{"formula": "Ba3Sr3As2PBr3", "sg": "Cm", "xc": "GGA-PBEsol", "shear modulus (Hill average) [GPa]": 16.99, "Young's modulus (Hill average) [GPa]": 42.82, "highest zone-centre vibration of the computed cell [cm⁻¹]": 215.1, "energy of mixing from BaSrPBr and BaSrAsBr in the R3m structure [meV/atom]": 0.537, "Poisson's ratio (Hill average)": 0.260, "longitudinal speed of sound in a polycrystal [km/s]": 3.431}
{"formula": "GaAl6Sb7", "sg": "R3m", "xc": "PET-OMat-S (machine-learned potential)", "shear modulus (Hill average) [GPa]": 27.96, "Young's modulus (Hill average) [GPa]": 70.38, "elastic constant C11 [GPa]": 90.87, "elastic constant C12 [GPa]": 30.25, "elastic constant C13 [GPa]": 24.62, "elastic constant C33 [GPa]": 96.84}
{"formula": "Li2BaCaSb2", "sg": "P-3m1", "xc": "GGA-PBEsol", "shear modulus (Hill average) [GPa]": 29.19, "Young's modulus (Hill average) [GPa]": 69.19, "elastic constant C11 [GPa]": 81.24, "elastic constant C12 [GPa]": 15.70, "elastic constant C13 [GPa]": 18.79}
{"formula": "tetragonal Ag2CdSiSe4", "sg": "I-42m, tetragonal", "xc": "GGA-PBEsol", "shear modulus (Hill average) [GPa]": 15.46, "Young's modulus (Hill average) [GPa]": 42.61, "elastic constant C11 [GPa]": 71.14, "elastic constant C12 [GPa]": 51.85, "elastic constant C13 [GPa]": 51.65}